Calculated properties

Compound, Symmetry, System, Functional, E_m for Ca vacancy migration (ML potential) [eV], MLIP migration energy for three-dimensional vacancy-mediated Ca diffusion [eV]
CaLa2Se4, I-42d, "ion: Ca, by: vacancy", the learned potential PET-MAD (on structures that it relaxed and DFT didn't), 3.00, 3.00